Computed values

According to RPBE//rev-vdW-DF2, the reaction 2 RuH2(PF3)4(g) + 3/2 Si2H6(g) → Ru2Si3(s) + 8 PF3(g) + 13/2 H2(g) (remark: this method missed its lab check, putting depositions too far uphill) has a ΔE<sub>elec</sub> of reaction of 0.16 eV, a Δ<sub>r</sub>G at 200 °C, p<sub>i</sub> = 1 bar for every gas of -7.64 eV, a Δ<sub>r</sub>G at 300 °C, p<sub>i</sub> = 1 bar for every gas of -9.10 eV and a Δ<sub>r</sub>G at 400 °C, p<sub>i</sub> = 1 bar for every gas of -10.56 eV. At the r2SCAN+rVV10 level, the band of the O-H stretch of OH bonded to two Hf (4 modes per cell) at the reacting site before the step O-H* + HfCl4 → O-HfCl3* + HCl on hydroxylated m-HfO<sub>2</sub>(001) surface at a bridging OH coverage of 7.6 nm⁻² (1.1 nm² cell) (remark: not checked against measurements) shows an infrared intensity per cell for polarization perpendicular to the surface of 44 km/mol. According to harmonic transition-state theory on RPBE//rev-vdW-DF2, the reaction Al(CH3)Cl* → AlCl* + CH3* on Co(0001) (remark: no saddle, as the path falls straight to the products) has a log10 k<sub>f</sub>(200 °C) in s⁻¹ of 7.5, a log10 k<sub>f</sub>(300 °C) in s⁻¹ of 8.2, a log10 k<sub>f</sub>(400 °C) in s⁻¹ of 8.7 and a log₁₀(k_−1/s⁻¹), reverse step, per site with θ = 1 for each reacting adsorbate, T = 300 °C of 8.5. At the r2SCAN+rVV10 level, the reaction triazole → C2H3N3* (with its ring open; triazole = 1,2,4-triazole) on bare Ru(0001) (1.01 nm² cell) (remark: not checked against measurements) shows a reaction energy from the separated reactants to the adsorbed products, with the surface annealed of -3.34 eV. At the r2SCAN with HSE06 band edges level, Ag on Sn's site in Zn2SnO4 (P4122) shows a ZPL energy for hole capture by the -1 charge state of 1.90 eV, a lattice reorganization energy λ (h⁺ capture, initial q = -1) of 0.68 eV, a ⟨ħω⟩ (h⁺ capture, initial q = -1) of 42 meV, a lower-bound Huang-Rhys factor for capture of a hole by the defect with charge -1 of 15.9, a classical hole capture barrier (q = -1) of 0.55 eV and a 300 K emission peak width (FWHM) for capture of a VBM hole by the -1 charge state of 0.49 eV. According to r2SCAN+rVV10//rev-vdW-DF2, the reaction PH* → H* + P* on Mo(110) (remark: not checked against measurements) has a reaction energy with each species adsorbed separately of -0.80 eV. At the HSE06 ΔSCF on r2SCAN geometries level, an In atom (neighbours O at 2.12, 2.12, 2.12, 2.18, 2.28 and 2.62 Å; nearest metal Zn at 3.24 Å) in amorphous ternary oxide containing indium and zinc in a mole ratio of 1 to 1 (defect-free, quenched sample 3) (remark: not checked against measurements; a learned potential made the glass) shows an In 3d core-level shift (CLS) from the mean In binding energy in the pristine film of 0.40 eV. According to DD-r2SCAN, vanadium (V, which isn't a vacancy) on La's site in hexagonal La2O3 (P-3m1) (in its lowest form at each charge) (remark: the supercell may bias an open shell's anisotropy; not checked against measurements) has a dE_f/dε_∥ ((001) biaxial strain, tension positive, charge state +1, E<sub>F</sub> = E<sub>VBM</sub>) of 206 meV/%, a lowest slope of formation energy vs. tensile strain among defect orientations, uniaxial stress along [100], charge +1, Fermi level at the valence band maximum of 32 meV/% and an upper limit over orientations of the formation energy vs. tensile strain slope, uniaxial stress along [100], charge +1, Fermi energy at the valence band edge of 44 meV/%. According to DFT-r2SCAN, Cd-doped, O-deficient tetragonal HfO<sub>2</sub> (P42/nmc) with Cd on 3.12% of cation sites and compensating vacancies on 1.56% of O sites (stress-free, one quasi-random Hf31CdO63 cell) (remark: not checked against measurements; the tetragonal cell has distorted in this method) has a calculated E<sub>gap</sub> (counting any defect levels) of 4.13 eV. According to r2SCAN+rVV10//rev-vdW-DF2, the reaction 1.321 NbSi2(s) + NbI5(g) → 0.4643 Nb5Si3(s) + 5/4 SiI4(g) (remark: this method missed its lab check, putting depositions too far uphill) has a ΔE<sub>elec</sub> of reaction of -0.27 eV, a Δ<sub>r</sub>G at 200 °C, p<sub>i</sub> = 1 bar for every gas of -0.43 eV, a Δ<sub>r</sub>G at 300 °C, p<sub>i</sub> = 1 bar for every gas of -0.46 eV and a Δ<sub>r</sub>G at 400 °C, p<sub>i</sub> = 1 bar for every gas of -0.50 eV. According to LAK on r2SCAN geometries, an O atom (bonded to 3 In and 1 Zn; 3.66 Å from the defect) at an O vacancy holding two H (charge +2; as one H on metal and a hydroxyl; the missing O was bonded to 1 In, 1 Ga and 1 Zn; nearest metals Ga at 1.8 Å, In at 2.1 Å, Zn at 2.6 Å, Ga at 3.1 Å and Zn at 3.8 Å) in amorphous InGaZnO4 of low density (4.75 g/cm³) (remark: such values missed their lab check; a learned potential made the glass; the sign means little, as η is near 1) has a ¹⁷O quadrupolar coupling constant C_Q of 2.44 MHz. At the DD-r2SCAN level, Pt on the Ga site in Ga1 N1 (in its lowest form at each charge) (remark: not checked against measurements) shows a (1+/0) CTL above the VBM of 1.17 eV, a pressure derivative of the (+1/0) level position above the valence-band maximum of 4 meV/GPa and a ∂(E<sub>CBM</sub> − ε(+1/0))/∂P of 33 meV/GPa. According to rev-vdW-DF2, the decomposition of adsorbed CH<sub>3</sub>I to adsorbed CH<sub>3</sub> and adsorbed I on the silicon-terminated (10-11) face of hexagonal MoSi<sub>2</sub> has a TS C···I distance (bond cleavage) of 2.54 Å, an imaginary frequency of the transition state (magnitude, rigid slab) of 378 cm^-1, a net Bader charge of the adsorbate at the transition state of -0.13 e and a ΔE<sub>ZPE</sub>‡ for the forward reaction of -0.04 eV. According to r2SCAN+rVV10, t-phase ZrO<sub>2</sub> (P42/nmc) with 6.25 cation % Sr filled layer by layer into adjacent cation planes stacked along [010] of the polar phase and compensating vacancies at 3.12% of the O positions (stress-free, Zr30Sr2O62 cell) (remark: this method missed its lab check) has a ΔE relative to the polar Pca2_1 phase of -19.6 meV per formula unit. At the r2SCAN+rVV10 with PBEsol's Born charges and ε∞ level, Ti-site-substituted BaTiO<sub>3</sub> in the perovskite structure (6 Zr per 8 f.u.) (one quasi-random cell, stress-free, space group P4mm, pseudocubic axes a ≤ b ≤ c, single domain at 0 K and fixed strain) (remark: not checked against measurements; the cell is polar, so this may be a frozen ferroelectric's response; its symmetry isn't settled) shows a b-axis relative permittivity between −1 and +1 MV/cm of 88.7, a change in polarization along b on applying 1 MV/cm of 7.77 μC cm⁻² and an energy-storage density W at E = 1 MV/cm (E ∥ b) of 3.52 J/cm³. According to DFT-r2SCAN, interstitial H paired with Mn substituting for Cu in Cu (Fm-3m, cubic) (108-site supercell, 1.93 Å apart, sharing 4 host neighbours, H beside 5 Cu) has a μ(Mn) of 3.87 μ_B and a μ(H) of 0.01 μ_B.